Simulation summary

the gas-phase oxidative addition Ru(cod)(CO)2 + H2O → RuH(cod)(OH)(CO)2, cod: 1,5-cyclooctadiene by PW6B95-D3(BJ)//ωB97X-D3(BJ) (remark: the same calculation in ωB97M-V missed its lab check on activation energies) → activation enthalpy at 298 K (from separated reactants, singlet path) 89.0 kJ/mol
TiN(001)/a-Al2O3/TiN(001) stack with 5.2 extra O atoms per nm², O atom (bonded to 1 Ti at 1.85 Å and 2 Al at 1.98 to 2.00 Å; bonded to the added Ti; 3.9 Å into the amorphous Al2O3 from the electrode's outer plane) at Ti on Al's site (2.2 Å into the amorphous Al2O3 from the electrode's outer plane) in a stack by r2SCAN ΔSCF (remark: atoms' shifts narrowly missed their lab check; one small model of the interface; the stack has a lower, rebuilt form) → core-level O 1s binding-energy shift (relative to the same atom without the defect) 0.19 eV
product complex of the gas-phase protolysis Ru(CH2CHCH2)2(cod) + CH3OH → Ru(CH2CHCH2)(CH3O)(cod) + CH3CHCH2, singlet; cod: 1,5-cyclooctadiene by r2SCAN-D4//ωB97X-D3(BJ) (remark: not checked against measurements) → enthalpy at 298 K relative to the separated reactants 26.5 kJ/mol
cubic diamond (C), point defect Li_C, total spin moment of 3 μB in the 0 charge state and 2 μB in the -1 charge state by DD-r2SCAN (remark: the spin is unsure) → transition level above valence band (0/-1) 2.55 eV, transition level below conduction band (0/-1) 3.03 eV
wurtzite Al0.67Sc0.33N(0001) thin-film capacitor with its top and bottom Pt(111) electrodes shorted together, 8 cation planes thick, ordered alloy with zigzag chains of the rarer cation, fcc Pt strained to fit the film, abrupt single-domain model, with Ga in place of all the outermost cations at its top interface, polarized away from the top interface, at the interface that the polarization points away from by r2SCAN+rVV10 (remark: not checked against measurements) → areal density of contacts from the film's N to the electrode's Pt 10.9 per nm², shortest length of contacts from the film's N to the electrode's Pt 2.10 Å, mean length of contacts from the film's N to the electrode's Pt 2.14 Å, areal density of contacts from the film's Ga to the electrode's Pt 14.5 per nm², shortest length of contacts from the film's Ga to the electrode's Pt 2.66 Å, mean length of contacts from the film's Ga to the electrode's Pt 2.96 Å
β-Ga2O3 [C2/m, #12], nearest-neighbor Zn_Ga–Mg_Ga pair, charge 0, spin 1, on the Ga site with 4 O at a mean 1.84 Å and the Ga site with 6 O at a mean 2.00 Å, about C1 symmetry, nucleus: O with 2 Ga at 1.90 to 2.06 Å and 1 Zn at 2.01 Å, 3.15 Å from the atom with the most spin by DFT-HSE06 (remark: the ground state is unsure) → principal ¹⁷O hyperfine value (smallest in size) 23.9 MHz, principal ¹⁷O hyperfine value (middle in size) 24.1 MHz, principal ¹⁷O hyperfine value (largest in size) -147 MHz, core-polarization part of the isotropic ¹⁷O hyperfine coupling 49.0 MHz
hydroxylated α-Al2O3(0001), with 15.3 bridging OH per nm², C atom (in C2H6AlO; bonded to 3 H and Al) of the adsorbed product of the step O-AlMe2* + H2O2 → O-AlMe(OMe)* + H2O (earlier: AlMe3 monomer binds at O-H and loses Me as CH4), coverage 0.73 per nm² by PBEsol ΔSCF on r2SCAN+rVV10 geometries (remark: not checked against measurements; the product may have lower forms) → core-level C 1s binding-energy shift (relative to C bonded to 3 H and Al in gaseous AlMe3) -1.68 eV
wurtzite GaN [P6_3mc, #186], nearest-neighbor S_N–F_N pair, charge +1, atom: Ga with 2 N at 1.96 Å, 1 S at 2.38 Å, 1 F at 2.41 Å and 1 Ga at 2.49 Å, 2.4 Å from the defect by HSE06 ΔSCF on r2SCAN geometries (remark: such values missed their lab check, which had only other elements) → core-level Ga 2p binding-energy shift (relative to the perfect crystal) 0.17 eV
OH-terminated α-cristobalite SiO2(101) with 4.9 single Si-OH groups per nm², band of the O-H stretch of OH bonded to Si (one mode per cell) at the reacting site after the step O-SiMe3* + MoO2Cl2 → O-MoO2Cl* + SiMe3Cl (earlier: SiMe3(NMe2) binds at O-H and loses NMe2 as HNMe2), slab model with a cell area of 1.6 nm² by r2SCAN+rVV10 (remark: not checked against measurements; the product may have lower forms) → infrared intensity (per cell, field normal to the surface) 42 km/mol
the reaction CCHCHC* → 2 CHC* on Ir(100) by harmonic transition-state theory on r2SCAN+rVV10//rev-vdW-DF2 (remark: the same calculation in rev-vdW-DF2 missed its lab check on barriers) → log10 of the forward rate constant in s⁻¹ (200 °C) -0.5, log10 of the forward rate constant in s⁻¹ (300 °C) 1.9, log10 of the forward rate constant in s⁻¹ (400 °C) 3.6, log10 of the backward rate constant in s⁻¹ (300 °C, per site at unit coverages) -2.2
CHCHCCHCHCHCCH* on Rh(100) by r2SCAN+rVV10//rev-vdW-DF2 (remark: the same calculation in rev-vdW-DF2 missed its lab check) → formation energy (against CH4(g) and H2(g)) 6.69 eV
bare tungsten (110) substrate, band of the antisymmetric Ru-C stretch of CH2 bonded to C and Ru (mixed with the skeletal bend at C bonded to three C and Ru; torsion of CH3 bonded to C; 2 modes per cell) at the reacting site after the step Ru(dmbd)(CO)3 → Ru(dmbd)(CO)2* + CO* (dmbd = 2,3-dimethylbutadiene), slab model with a cell area of 1.1 nm² by rev-vdW-DF2 (remark: the product may have lower forms) → mean length of the stretching bonds 2.224 Å
interstitial Sc atom in organosilicate glass (SiCOH) with CH3:Si = 1:1, energetically preferred site of each cell, arithmetic mean over cells by DD-PBE0 on r2SCAN geometries (remark: not checked against measurements; the glass is a bond-switching model) → transition level above valence band (+2/+1) 4.28 eV, transition level above valence band (+1/0) 6.96 eV
the gas-phase dissociative ionization e⁻ + Sc(OMe)3 → Sc(OMe)2⁺ + OCH3 + 2 e⁻ by CCSD(T)//ωB97X-D3(BJ) (remark: not checked against measurements) → thermochemical threshold energy at 0 K 10.77 eV
polar orthorhombic (Pca21) HfO2 with Y on 9.38% of the cation sites and V on 9.38% of the cation sites, fully relaxed at zero stress, one Hf26Y3V3O64 special quasirandom structure, uniform switching path that exchanges the polar and spacer layers by HSE06 on r2SCAN+rVV10 geometries (remark: not checked against measurements; may be too low, as this method's own top may lie elsewhere; another path to the same state is lower) → switching barrier 21.0 meV per formula unit
a shorted capacitor of polar (Pca21) ZrO2 (001) between Mo(110) electrodes, 8 cation planes thick, bcc Mo strained to fit the film, abrupt single-domain model, polarization counted from cubic fluorite, with 1 O removed for each outermost cation at its top interface, polarized toward the top interface by r2SCAN+rVV10 (remark: not checked against measurements) → out-of-plane electric field in the film (negative if it opposes the polarization) -4.9 MV/cm
vacancy-compensated Al-doped Pca2₁ HfO2, Al on 12.5% of cation sites and vacancies on 3.12% of O sites, in-plane cell vectors of the polar phase's (001) plane scaled by 0% biaxial strain, own orientation of lowest energy, one special quasi-random Hf28Al4O62 cell by DFT-r2SCAN (remark: not checked against measurements) → shortest edge of the pseudocubic cell 4.982 Å, middle edge of the pseudocubic cell 5.047 Å, longest edge of the pseudocubic cell 5.278 Å
extra cobalt atom in CH2-bridged organosilicate glass (SiCOH) with a CH2 bridge fraction of 0.25, charge q = 0, average of all cells by HSE06 on r2SCAN geometries (remark: not checked against measurements; the glass is a bond-switching model; an electronic state is unsure; charge or spin leaves the guest in some cells) → barrier to migrate 10 Å from its lowest site 2.17 eV
wurtzite Al0.67Sc0.33N with Mg on 4.17% of the cation sites and Hf on 4.17% of the cation sites, stress-free, one quasi-random Al28Sc16Hf2Mg2N48 cell, uniform polarization reversal through the layered hexagonal structure by HSE06 on r2SCAN+rVV10 geometries → computed band gap (at the transition state) 2.73 eV
amorphous In-Ga mixed oxide with a molar In-to-Ga ratio of 3:1, Ga atom (bonded to 4 O; 2.92 Å from the defect) at interstitial H (charge -1; as H on metal; nearest metals In at 1.8 Å, In at 2.0 Å, Ga at 2.9 Å, In at 3.1 Å and In at 3.3 Å) by LAK on r2SCAN geometries (remark: such values missed their lab check; a learned potential made the glass; usually not the lowest form at this charge) → quadrupole coupling C_Q of ⁷¹Ga 27.8 MHz
reaction Mo((CH3)3CN)2Cl2* → Mo((CH3)3CN)Cl2* + (CH3)3CN* on Mo(110) precovered with 5.7 CH3 per nm², periodic surface cell of 1.75 square nanometres by harmonic transition-state theory on rev-vdW-DF2 (remark: this method missed its lab check on clean surfaces' barriers; a ligand has nearly left the adsorbed molecule; the barrier may be too high, as the path starts above the reactants' lowest state; may be too fast, as any rise to the separated fragments isn't counted) → log10 of the forward rate constant in s⁻¹ (200 °C) 2.6, log10 of the forward rate constant in s⁻¹ (300 °C) 4.2, log10 of the forward rate constant in s⁻¹ (400 °C) 5.3
MgO [Fm-3m, #225], nearest-neighbor Sc_Mg–Sc_Mg pair, charge +1, spin 1/2, about D2h symmetry, nucleus: O with 4 Mg at 2.06 to 2.16 Å and 2 Sc at 2.15 to 2.16 Å, 2.15 Å from the atom with the most spin, mean of 2 alike by DFT-HSE06 → principal ¹⁷O hyperfine value (smallest in size) -4.64 MHz, principal ¹⁷O hyperfine value (middle in size) 7.04 MHz, principal ¹⁷O hyperfine value (largest in size) 9.36 MHz, core-polarization part of the isotropic ¹⁷O hyperfine coupling 0.50 MHz
V2AlC [P63/mmc], Ta migration by the vacancy mechanism, on Al's site, paired with a vacancy of Al by PBEsol on r2SCAN geometries (remark: not checked against measurements; activation energies built on it missed their lab check) → migration barrier (within the (001) plane) 1.19 eV, top of the highest hop in which the guest moves (above the lowest guest-vacancy pair) 1.19 eV
gaseous CoH(PF3)3 by ωB97M-V//ωB97X-D3(BJ) → ground-state spin multiplicity 1
amorphous In-Ga-Zn oxide (In:Ga:Zn = 5:1:3), In atom (bonded to 6 O; 2.75 Å from the defect) at interstitial H (charge +1; as a hydroxyl; nearest metals In at 2.6 Å, In at 2.6 Å, In at 2.7 Å, In at 2.7 Å and In at 2.8 Å) by DFT-r2SCAN (remark: not checked against measurements; a learned potential made the glass; without the cell's charged background, about 0.2 eV higher per unit of positive charge; with the core hole its sign may differ) → initial-state In 1s binding-energy shift (relative to its element's mean in the defect-free film) -0.18 eV, initial-state In 1s binding-energy shift (relative to the same atom without the defect) 0.03 eV
Si2N2O on (001) silicon, N atom (bonded to 1 H at 1.03 Å and 3 Si at 1.83 to 1.93 Å; 4.6 Å from the defect's centre; 4.7 Å into the amorphous Si2N2O from the other interface) at an O vacancy (charge +2; 2.8 Å into the amorphous Si2N2O from the interface) in a stack by r2SCAN ΔSCF on HSE06 geometries (remark: atoms' shifts narrowly missed their lab check; one small model of the interface) → core-level N 1s binding-energy shift (relative to the same atom without the defect) 2.45 eV
interstitial Zn in amorphous La2Si2O7, charge +2 e, most stable site in each amorphous cell, cell-averaged by DFT-r2SCAN (remark: a learned potential made the glass) → Bader charge of Zn 1.34 e, net spin moment 0.0 μB
one Cs atom on a free-standing octahedral (1T) ZrS2 monolayer missing one S atom from the upper face and a nearest S atom from the lower face by RPBE on r2SCAN+rVV10 geometries (remark: not checked against measurements; the empty opening is metastable) → barrier to pass through the sheet from where it lands 3.00 eV
InGaZnO4 (amorphous), In atom (with a share of the trapped electrons; neighbours O at 2.13, 2.20, 2.24, 2.25 and 2.36 Å; nearest metal Ga at 2.97 Å; 2.1 Å from the defect) at an O vacancy with one H 2.4 Å away (charge -1; as H on metal; the missing O was bonded to 3 In and 1 Ga; the metals nearest to the vacant site are Ga at 1.4 Å, In at 1.9 Å, In at 2.1 Å, In at 2.5 Å and Ga at 3.4 Å) by LAK on r2SCAN geometries (remark: such values missed their lab check, which had only other elements; a learned potential made the glass; it may ionize in a larger cell; metals trap two of the electrons, and in HSE06 such forms are almost never as stable as charge +1) → quadrupole coupling C_Q of ¹¹⁵In 155 MHz, field-gradient asymmetry η 0.74
4-atom bismuth nucleus on the clean NiAl(110) surface, not reacted with the substrate by RPBE (remark: the same calculation in r2SCAN+rVV10 missed its lab check) → energy of the heaped or upright form less the flat-lying form 2.36 eV
amorphous Ga-Zn mixed oxide with a molar Ga-to-Zn ratio of 1:2, Ga atom (with a share of the trapped electrons; neighbours O at 1.89, 1.90 and 1.95 Å; nearest metal Zn at 2.34 Å; 1.94 Å from the defect) at an O vacancy (charge 0; the missing O was bonded to 2 Ga and 1 Zn; nearest metals Zn at 1.5 Å, Ga at 1.9 Å, Ga at 2.4 Å, Ga at 2.9 Å and Zn at 3.2 Å) by HSE06 ΔSCF on r2SCAN geometries (remark: not checked against measurements; a learned potential made the glass; includes a lasting rearrangement of the glass) → core-level Ga 2p binding-energy shift (relative to its element's mean in the defect-free film) -1.05 eV
HfSiO4 [I4_1/amd, #141], nearest-neighbor V_O–P_Si pair, charge 0, spin 1/2, about Cs symmetry, nucleus: Si with 4 O at 1.62 to 1.63 Å, 3.59 Å from the atom with the most spin by r2SCAN on HSE06 geometries (remark: this charge is never the stable one) → net spin on the atom (in its Voronoi cell) 0.009 electrons